| formula | space group | system | functional | hole mass (harmonic mean over directions) [m_e] |
|---|---|---|---|---|
| fluorite CdF<sub>2</sub> | Fm-3m, #225 | at 12 GPa | r²SCAN | 2.869 |
| GaAlN2 | R3m | - | revPBE+D3(BJ) | 0.519 |